Simulation summary

We ran r2SCAN on Y2Au4Zn5 in #69 and found that its electrons per atom (filled shells, Y 4d) is 2.4, its band centre from the Fermi level (filled shells, Y 4d) is -2.55 eV, its electrons per atom (filled shells, Au 5d) is 9.7, its band centre from the Fermi level (filled shells, Au 5d) is -5.17 eV, its electrons per atom (filled shells, Zn 3d) is 10 and its band centre from the Fermi level (filled shells, Zn 3d) is -7.60 eV.